Calculated properties

We ran r2SCAN+rVV10 on an In adatom on Ru(0001) (remark: this method missed its lab check on barriers; the program warned about an electronic state) and found that its lowest-barrier direction's hop activation energy is 0.084 eV.
When CH/Ir(211) is calculated with rev-vdW-DF2, the q_Bader(ads) is -0.35 e, the adsorbate-induced work function change, one adsorbate per 1.09 nm² is -0.16 eV and the highest adsorbate normal-mode frequency (harmonic approximation) is 2982 cm-1.